{"formula": "diffusion of the N vacancy along the Σ9 (221)[1-10] symmetric tilt grain boundary in rock-salt TiN", "xc": "RPBE", "remark": "not checked against measurements", "segregation energy referenced to the identical defect in bulk TiN (negative values favor segregation) [eV]": -0.09}